| compound | symmetry | case | method | result |
|---|---|---|---|---|
| Au3In4Sb2 | P3m1, trigonal | neutral missing Sb atom (v_Sb) (10-fold site), simulation box of 36 atoms | r²SCAN+D4 | DOS within ~0.4 eV of EF 0.351 states/eV per atom |
| Co5Al6 | C2/m, monoclinic | - | optB86b-vdW | DOS within ~0.4 eV of EF 0.455 states/eV per atom |
| cubic Cr<sub>3</sub>Ir | Pm-3n | substitutional bismuth impurity at the iridium site, site fraction 1/8 | HSE06 | DOS within ~0.4 eV of EF 0.784 states/eV per atom |
| Zr5Ge3 | P63/mcm | Ta substituting for Zr (15-fold site), 1 in 20 | PBEsol | DOS within ~0.4 eV of EF 0.571 states/eV per atom |
| Zr5V2C2N5 | P1, triclinic | - | HSE06 | DOS within ~0.4 eV of EF 0.270 states/eV per atom |
| TaMo2B2 | P4/mbm, tetragonal | C-on-B substitution (C_B), 1 out of 12 | vdW-DF2 | DOS within ~0.4 eV of EF 0.496 states/eV per atom |
| V3S4 | P63/m, hexagonal | - | HISS | DOS within ~0.4 eV of EF 0.156 states/eV per atom |
| Fe2Hf3Si4 | C2/m | - | PBEsol | DOS within ~0.4 eV of EF 0.528 states/eV per atom |
| L12 Pt3In | Pm-3m | Sb substituting for Pt, 1 in 24 | OFR2 | DOS within ~0.4 eV of EF 0.473 states/eV per atom |
| W2Mo8Cr | C2/m | - | PBEsol | DOS within ~0.4 eV of EF 0.661 states/eV per atom; isotropic shear modulus μ (Hill approximation) 127.2 GPa; E_Hill 332.1 GPa; ν_VRH 0.306; longitudinal wave speed cL in a polycrystal 6.183 km s⁻¹; polycrystalline shear wave velocity 3.269 km s⁻¹ |
| Ir3S8 | R-3 | - | HSE06 | DOS within ~0.4 eV of EF 0.176 states/eV per atom |
| Sc2InS4 | I41/amd, tetragonal | - | r2SCAN | DOS within ~0.4 eV of EF 0.397 states/eV per atom |
| V6Pd3NiAg2 | C2/m | - | r²SCAN+rVV10 | DOS within ~0.4 eV of EF 0.953 states/eV per atom; energy of mixing ΔE_mix (reference states: V2PdAg and V2PdNi, both in space group P4/mmm) 8.778 meV/atom |
| LaFeAl4 | Pmma, orthorhombic | Pb-on-Al substitution (Pb_Al) (next to 6 Al, 2 Fe and 4 La), 1 out of 16 | AM05 | DOS within ~0.4 eV of EF 0.526 states/eV per atom |
| CrMn3Ni2 | Amm2 | - | r2SCAN | DOS within ~0.4 eV of EF 1.229 states/eV per atom |
| Zr2Al2Si2C5 | R-3m, rhombohedral | neutral Al-on-Zr antisite (Al_Zr), simulation box of 33 atoms | HSE06 | DOS within ~0.4 eV of EF 0.082 states/eV per atom |